We ran PBE+D3(BJ) on TiF2Br2 (Cmmm) (-0.8% biaxial strain in the (010) plane) and found that its longest center-to-vertex distance in the Ti coordination polyhedron is 1.940 Å and its out-of-plane strain ε_⊥ for the (010) orientation is 0.175 %.

When NbTi3Si2Ge2 (Pmmm) (at 2.5 GPa) is calculated with PBEsol, the longest center-to-vertex distance in the Ti coordination polyhedron is 2.934 Å and the volume change is -1.764 %.

When Zr2TiGeO8 (Cm) (+3% biaxial strain in the (100) plane) is calculated with r2SCAN, the longest center-to-vertex distance in the Ti coordination polyhedron is 2.469 Å and the out-of-plane strain ε_⊥ for the (100) orientation is -2.745 %.

When WTiMo2Te8 (Pmm2) (-0.75% uniaxial strain along [100]) is calculated with rev-vdW-DF2, the longest center-to-vertex distance in the Ti coordination polyhedron is 2.794 Å and the mean transverse strain ε_trans is 0.225 %.

We ran PBE on ZrTiO4 (zirconium titanate) (Cmmm) (-0.8% biaxial strain in the (100) plane) and found that its longest center-to-vertex distance in the Ti coordination polyhedron is 1.995 Å and its out-of-plane strain ε_⊥ for the (100) orientation is 0.372 %.

When ZrTiN2 (C2/m) (-4.5% uniaxial strain along [001]) is calculated with r2SCAN, the longest center-to-vertex distance in the Ti coordination polyhedron is 2.238 Å and the mean transverse strain ε_trans is 1.234 %.

When Ti3GeO8 (Cm) (-3% biaxial strain in the (100) plane) is calculated with PBEsol, the longest center-to-vertex distance in the Ti coordination polyhedron is 2.077 Å and the out-of-plane strain ε_⊥ for the (100) orientation is 4.359 %.

We ran PBEsol on HfTiN (Cmmm) and found that its longest center-to-vertex distance in the Ti coordination polyhedron is 2.094 Å.

When TiSnS4 (Imma) (+1% uniaxial strain along [100]) is calculated with PBE, the longest center-to-vertex distance in the Ti coordination polyhedron is 2.492 Å and the mean transverse strain ε_trans is -0.213 %.

When HfTi3O8 (Immm) (+3.6% biaxial strain in the (001) plane) is calculated with r2SCAN, the longest center-to-vertex distance in the Ti coordination polyhedron is 2.060 Å and the out-of-plane strain ε_⊥ for the (001) orientation is -1.182 %.

We ran PBEsol on NbTi3O8 (P2/m) (-1% biaxial strain in the (010) plane) and found that its longest center-to-vertex distance in the Ti coordination polyhedron is 1.997 Å and its out-of-plane strain ε_⊥ for the (010) orientation is 0.791 %.

We ran r2SCAN on Ba2SrTi3O9 (Cmmm) (+1.2% uniaxial strain along [100]) and found that its longest center-to-vertex distance in the Ti coordination polyhedron is 2.018 Å and its mean transverse strain ε_trans is -0.265 %.

We ran r2SCAN on HfGe2TiO8 (C2/m) (+1% biaxial strain in the (010) plane) and found that its longest center-to-vertex distance in the Ti coordination polyhedron is 2.049 Å and its out-of-plane strain ε_⊥ for the (010) orientation is -0.597 %.

When HfTiO4 (hafnium titanate) (Pmmm) (+1% biaxial strain in the (001) plane) is calculated with r2SCAN, the longest center-to-vertex distance in the Ti coordination polyhedron is 2.040 Å and the out-of-plane strain ε_⊥ for the (001) orientation is -0.377 %.

When Hf2TiN3 (Immm) is calculated with PBEsol, the longest center-to-vertex distance in the Ti coordination polyhedron is 2.206 Å.

When Ti2NbMo3 (Cmmm) (-1.2% biaxial strain in the (001) plane) is calculated with PBEsol, the longest center-to-vertex distance in the Ti coordination polyhedron is 3.135 Å and the out-of-plane strain ε_⊥ for the (001) orientation is 1.345 %.

When PbTiO2S (Amm2) (at 4 GPa) is calculated with PBE, the longest center-to-vertex distance in the Ti coordination polyhedron is 1.793 Å and the volume change is -4.766 %.

We ran PBE on Ti3VSi2Ge2 (Pmmm) (at 8 GPa) and found that its longest center-to-vertex distance in the Ti coordination polyhedron is 2.880 Å and its volume change is -5.732 %.

We ran PBE on TiGeSi (C2/c) (+2% uniaxial strain along [001]) and found that its longest center-to-vertex distance in the Ti coordination polyhedron is 2.859 Å and its mean transverse strain ε_trans is -0.402 %.

We ran r2SCAN on HfTi2SiO8 (Pmmm) (at 5 GPa) and found that its longest center-to-vertex distance in the Ti coordination polyhedron is 2.058 Å and its volume change is -1.956 %.

We ran PBE on TiTaSiGe (Pmmm) and found that its longest center-to-vertex distance in the Ti coordination polyhedron is 2.589 Å.

When La2ZrTiO7 (Cmc21) (-1% uniaxial strain along [100]) is calculated with PBEsol, the longest center-to-vertex distance in the Ti coordination polyhedron is 2.318 Å and the mean transverse strain ε_trans is 0.386 %.

We ran LDA on TiTa2NbC4 (Cmmm) (+0.8% biaxial strain in the (001) plane) and found that its longest center-to-vertex distance in the Ti coordination polyhedron is 2.190 Å and its out-of-plane strain ε_⊥ for the (001) orientation is -0.460 %.

When TiPdSi2 (Pmn21) (-4.5% biaxial strain in the (001) plane) is calculated with PBE, the longest center-to-vertex distance in the Ti coordination polyhedron is 3.404 Å and the out-of-plane strain ε_⊥ for the (001) orientation is 4.986 %.